DFT results

Within HSE06, a neutral missing platinum atom (v<sub>Pt</sub>) in YPt<sub>2</sub>Ge (space group P6<sub>3</sub>/mmc) (32-atom supercell, elemental reference states) (remark: doubtful: it includes the strain energy of another functional's geometry) is found to have a ΔE<sub>f</sub> of 1.81 eV.
A neutral missing germanium atom (v<sub>Ge</sub>) (site 4 of 4) in ordered Ge<sub>0.4</sub>Si<sub>0.6</sub> (space group Cm) (supercell of 30 atoms, under germanium-rich conditions) was studied in SCAN (remark: doubtful: it includes the strain energy of another functional's geometry), where its ΔE<sub>f</sub> equals 3.27 eV.
Within TM, a neutral Al-on-Sb antisite (site 4 of 4) in In6AlSb7 (space group Imm2) (28-atom cell, from the pure elements) (remark: doubtful: it includes the strain energy of another functional's geometry) is found to have a ΔE<sub>f</sub> of 2.16 eV.
Within MACE-MPA-0 (machine-learned potential), a neutral tantalum antisite on the cobalt site (Ta<sub>Co</sub>) in a sheet of PdCo<sub>2</sub>Ta<sub>4</sub>Se<sub>12</sub> (38-atom supercell, elemental reference states) is found to have a ΔE<sub>f</sub> of -0.29 eV.
Within r²SCAN, a neutral missing niobium atom (v<sub>Nb</sub>) (site 3 of 3) in HfNb<sub>6</sub>AlC<sub>4</sub> (space group P-6m2) (48-atom supercell, elemental reference states) is found to have a ΔE<sub>f</sub> of 5.28 eV.
A neutral missing manganese atom (v<sub>Mn</sub>) (next to 2 Co, 9 Ni and 1 Pt) in Mn<sub>3</sub>Co<sub>2</sub>Pt<sub>2</sub>Ni<sub>5</sub> (space group Pm) (24-atom supercell, elemental reference states) was studied in r²SCAN, where its ΔE<sub>f</sub> equals 2.88 eV.
Within r²SCAN, a neutral missing oxygen atom (v<sub>O</sub>) in La<sub>4</sub>In<sub>2</sub>O (space group I4/mmm) (35-atom supercell, elemental reference states) is found to have a ΔE<sub>f</sub> of 6.32 eV.
A neutral missing oxygen atom (Va<sub>O</sub>) (site 5 of 6) in Ti<sub>3</sub>VO<sub>6</sub> (space group Pm) (30-atom supercell, elemental reference states) was studied in r²SCAN (remark: doubtful: it includes the strain energy of another functional's geometry), where its ΔE<sub>f</sub> equals 5.68 eV.